Calculated properties

Calculations on rhombohedral UNbC2 in R-3m with r2SCAN meta-GGA yield a V/N of 13.0 Å^3/atom.
Calculations on tetragonal Ca2LaN in P4/nmm with r2SCAN meta-GGA yield a V/N of 29.2 Å^3/atom.
Calculations on tetragonal VAl2 in I41/amd with Meep, on r2SCAN yield a wire-grid extinction ratio (ER) at λ = 248 nm of 38.4 dB and a WGP transmittance at 248 nm of 43 %.
With r2SCAN+rVV10, we obtain for cubic ordered Mg0.75Cd0.25Te in P-43m (temperature: 300) a phonon thermal conductivity κ_ph in the direction where it is highest, from the Boltzmann equation with r2SCAN at 300 K of 6.66 W/m-K, an average lattice thermal conductivity κ_L at 300 K without isotope scattering (Boltzmann transport equation, r2SCAN) of 6.83 W/m-K, a 4ph scattering rate Γ_4ph normalised by the total rate for heat-carrying modes at 300 K (BTE with r2SCAN force constants) of 19.0 %, a phonon mean-free-path at a normalised accumulated thermal conductivity of 0.5 at 300 K (Peierls–Boltzmann equation, r²SCAN) of 124.5 nm, a lattice thermal conductivity along the a axis at 300 K from the Boltzmann transport equation with r2SCAN of 6.66 W/m-K and a κ_ph(300 K) parallel to b from the Peierls–Boltzmann equation at the r²SCAN level of 6.66 W/m-K.